ScLaPt2Al2 [P-3m1], at 12 GPa by r2SCAN → lattice parameter along the a axis 4.377 Å, unit-cell edge length c 6.625 Å, volumetric mass density 9.489 g/cm^3, average nearest-neighbor distance 2.687 Å, minimum distance from La to its nearest neighbors 3.178 Å, maximum first-shell La–neighbour separation r_max 3.313 Å
CsHF [C2/m], -1.5% uniaxial strain parallel to [100] by PBEsol → lattice parameter along the a axis 5.747 Å, unit-cell edge length b 5.859 Å, unit-cell edge length c 8.548 Å, volumetric mass density 3.747 g/cm^3, average nearest-neighbor distance 1.989 Å, minimum distance from H to its nearest neighbors 0.773 Å
RuPd2NiGe2 [P-4m2], +1.5% uniaxial strain parallel to [001] by r2SCAN → lattice parameter along the a axis 3.653 Å, unit-cell edge length c 6.486 Å, volumetric mass density 9.936 g/cm^3, average nearest-neighbor distance 2.440 Å, minimum distance from Ru to its nearest neighbors 2.429 Å, maximum first-shell Ru–neighbour separation r_max 2.583 Å
ordered GeS0.25Se0.25Te0.5 [R3m], (0001)-plane biaxial strain: -0.5% by r2SCAN → lattice parameter along the a axis 4.005 Å, unit-cell edge length c 43.25 Å, volumetric mass density 5.444 g/cm^3, average nearest-neighbor distance 2.688 Å, minimum distance from Ge to its nearest neighbors 2.572 Å, maximum first-shell Ge–neighbour separation r_max 3.305 Å
ordered ZrS0.5Se0.5Te [P3m1], (0001)-plane biaxial strain: -3% by r2SCAN+rVV10 → lattice parameter along the a axis 3.746 Å, unit-cell edge length c 13.10 Å, volumetric mass density 5.724 g/cm^3, average nearest-neighbor distance 2.699 Å, minimum distance from Te to its nearest neighbors 2.892 Å, maximum first-shell Te–neighbour separation r_max 2.902 Å
InAl2PAs2 [P3m1], +1% uniaxial strain parallel to [0001] by r2SCAN → lattice parameter along the a axis 4.052 Å, unit-cell edge length c 10.09 Å, volumetric mass density 4.048 g/cm^3, average nearest-neighbor distance 2.453 Å, minimum distance from In to its nearest neighbors 2.569 Å, maximum first-shell In–neighbour separation r_max 2.647 Å
Na2NiZnO4 [P2/m], -2.4% uniaxial strain parallel to [100] by r2SCAN → lattice parameter along the a axis 5.127 Å, unit-cell edge length b 2.951 Å, unit-cell edge length c 5.524 Å, volumetric mass density 4.896 g/cm^3, average nearest-neighbor distance 2.032 Å, minimum distance from Ni to its nearest neighbors 1.899 Å
zinc-blende GaSb [F-43m], +2.4% biaxial strain in the (111) plane by r2SCAN → lattice parameter along the a axis 6.212 Å, volumetric mass density 5.311 g/cm^3, average nearest-neighbor distance 2.660 Å, minimum distance from Ga to its nearest neighbors 2.660 Å, maximum first-shell Ga–neighbour separation r_max 2.700 Å, perpendicular strain ε_⊥ along the (111) normal -1.021 %; vs measured: unstrained GaSb (F-43m): a = 6.09 Å (single crystal, 300 K), density 5.619 g/cm³ (single crystal, 293 K)
HSbS2 [C2/m], (010)-plane biaxial strain: +1.6% by r2SCAN+D3(BJ) → lattice parameter along the a axis 14.81 Å, unit-cell edge length b 3.884 Å, unit-cell edge length c 6.029 Å, volumetric mass density 3.597 g/cm^3, average nearest-neighbor distance 1.888 Å, minimum distance from H to its nearest neighbors 1.351 Å
Zn3SeTe2 [P63mc] by r2SCAN → lattice parameter along the a axis 4.214 Å, unit-cell edge length c 20.77 Å, volumetric mass density 5.512 g/cm^3, average nearest-neighbor distance 2.550 Å
PdSe2Br2Cl4 [P-1] by r2SCAN+D3(BJ) → lattice parameter along the a axis 4.760 Å, unit-cell edge length c 8.519 Å, volumetric mass density 3.693 g/cm^3, average nearest-neighbor distance 2.256 Å, minimum distance from Cl to its nearest neighbors 2.164 Å, maximum first-shell Cl–neighbour separation r_max 2.316 Å
ordered Ga0.5Al0.5P0.25Sb0.5As0.25 [C2] by HSE06 → lattice parameter along the a axis 8.300 Å, unit-cell edge length b 11.66 Å, unit-cell edge length c 5.868 Å, volumetric mass density 4.487 g/cm^3, average nearest-neighbor distance 2.467 Å, lattice angle β of the conventional cell 135.0 °
Sr3Ti2SnO9 [P-3m1], -2.4% uniaxial strain parallel to [11-20] by r2SCAN → lattice parameter along the a axis 5.588 Å, unit-cell edge length c 6.907 Å, volumetric mass density 5.610 g/cm^3, average nearest-neighbor distance 2.102 Å, minimum distance from O to its nearest neighbors 1.924 Å, maximum first-shell O–neighbour separation r_max 2.038 Å
Ga3PAs2 [P3m1], +1% uniaxial strain parallel to [0001] by r2SCAN → lattice parameter along the a axis 3.948 Å, unit-cell edge length c 9.789 Å, volumetric mass density 4.900 g/cm^3, average nearest-neighbor distance 2.410 Å, minimum distance from As to its nearest neighbors 2.435 Å, maximum first-shell As–neighbour separation r_max 2.469 Å
mercuric fluoride [Pnma], +1% uniaxial strain parallel to [100] by HSE06 → lattice parameter along the a axis 5.941 Å, unit-cell edge length b 3.774 Å, unit-cell edge length c 7.416 Å, volumetric mass density 9.531 g/cm^3, average nearest-neighbor distance 2.283 Å, minimum distance from F to its nearest neighbors 2.264 Å
Si4GeSn3 [Cmm2], +1.5% biaxial strain in the (001) plane by r2SCAN → lattice parameter along the a axis 8.367 Å, unit-cell edge length b 8.475 Å, unit-cell edge length c 5.862 Å, volumetric mass density 4.323 g/cm^3, average nearest-neighbor distance 2.507 Å, minimum distance from Si to its nearest neighbors 2.446 Å